Calculated properties

## YScWO6 (P-31c)
DFT (r2SCAN) results
shear modulus: 75.0 GPa
Young's modulus: 194 GPa
Poisson ratio: 0.29
density: 5.99 g/cm³
hydrostatic bulk modulus: 149 GPa
universal anisotropy index: 0.49

## C13H13N3O4 (Pc)
r2SCAN+rVV10 results
shear modulus: 5.1 GPa
Young's modulus: 13.8 GPa
Poisson ratio: 0.36
density: 1.54 g/cm³
hydrostatic bulk modulus: 14.5 GPa
universal anisotropy index: 7.8

## La2SrTe3 (Immm)
r2SCAN+rVV10 results
shear modulus: 26.6 GPa
Young's modulus: 68.2 GPa
Poisson ratio: 0.28
density: 6.00 g/cm³
hydrostatic bulk modulus: 52.0 GPa
universal anisotropy index: 3.0

## CrVS3 (R-3)
DFT (r2SCAN) results
shear modulus: 60.4 GPa
Young's modulus: 150 GPa
Poisson ratio: 0.24
density: 3.88 g/cm³
hydrostatic bulk modulus: 95.6 GPa
universal anisotropy index: 0.45

## Cs2NaUCl6 (Fm-3m)
r2SCAN+U results
shear modulus: 10.9 GPa
Young's modulus: 27.7 GPa
Poisson ratio: 0.27
density: 3.72 g/cm³
hydrostatic bulk modulus: 20.2 GPa
universal anisotropy index: 0.53

## AlCa2Ni7P3 (I-4m2)
DFT (r2SCAN) results
shear modulus: 61.7 GPa
Young's modulus: 162 GPa
Poisson ratio: 0.31
density: 5.70 g/cm³
hydrostatic bulk modulus: 141 GPa
universal anisotropy index: 0.75

## C5Ta2Ti4 (C2/m)
DFT (r2SCAN) results
shear modulus: 170 GPa
Young's modulus: 410 GPa
Poisson ratio: 0.20
density: 8.09 g/cm³
hydrostatic bulk modulus: 230 GPa
universal anisotropy index: 0.08

## Cr2V (I4/mmm)
DFT (r2SCAN) results
shear modulus: 89.3 GPa
Young's modulus: 212 GPa
Poisson ratio: 0.19
density: 6.72 g/cm³
hydrostatic bulk modulus: 113 GPa
universal anisotropy index: 0.23

## Hf3Ni4Si4 (Immm)
DFT (r2SCAN) results
shear modulus: 121 GPa
Young's modulus: 300 GPa
Poisson ratio: 0.24
density: 9.63 g/cm³
hydrostatic bulk modulus: 189 GPa
universal anisotropy index: 0.07

## Cu4GaSn (Cmcm)
DFT (r2SCAN) results
shear modulus: 46.8 GPa
Young's modulus: 124 GPa
Poisson ratio: 0.33
density: 8.61 g/cm³
hydrostatic bulk modulus: 121 GPa
universal anisotropy index: 1.2

## CIrSr2 (I-42d)
DFT (r2SCAN) results
shear modulus: 26.8 GPa
Young's modulus: 68.4 GPa
Poisson ratio: 0.28
density: 5.57 g/cm³
hydrostatic bulk modulus: 40.0 GPa
universal anisotropy index: 9.2

## Ti9Ga2Al (P4/mmm)
DFT (r2SCAN) results
shear modulus: 67.0 GPa
Young's modulus: 168 GPa
Poisson ratio: 0.25
density: 5.07 g/cm³
hydrostatic bulk modulus: 111 GPa
universal anisotropy index: 1.0